Calculated properties

According to optB88-vdW//r²SCAN+rVV10, the reaction [C5H8N]* + Ru(tmm)(CO)3 → [C5H8N]Ru(tmm)(CO)2* + CO (Ru(tmm)(CO)3 = tricarbonyl(trimethylenemethane)ruthenium) at a full inhibitor layer of pentanenitrile (bound by BuCN → C5H8N* + ½ H2; 2.8 per nm²), less one molecule per cell, on clean (100) surface of TiN (slab cell with a surface area of 1.78 nm²) (remark: not checked against measurements) has a reaction energy (from the separated reactants to the adsorbed products) of 0.45 eV and a reaction energy (from the separated reactants to the separated products) of 0.31 eV.
At the transition-state theory on ωB97M-V//r²SCAN+rVV10 level, the reaction C6H6N* + H* → aniline at a full inhibitor layer of aniline (bound by aniline + NH2* → C6H6N* + NH3; 3.8 per nm²) on aminated monoclinic HfO$_{2}$(001) with 3.8 × 10¹⁴ cm⁻² bridging NH$_{2}$ and 3.8 × 10¹⁴ cm⁻² bridging OH (slab cell with a surface area of 1.06 nm²) (remark: r2SCAN+rVV10 missed its lab check on layers' densities and losses; the slab has a lower form) shows a log10 of the net rate per site in s⁻¹, ignoring competing reactions (150 °C) of -2.9, a log10 of the net rate per site in s⁻¹, ignoring competing reactions (250 °C) of 1.1, a log10 of the net rate per site in s⁻¹, ignoring competing reactions (350 °C) of 3.8 and a log10 of the net rate per site in s⁻¹, ignoring competing reactions (450 °C) of 5.7.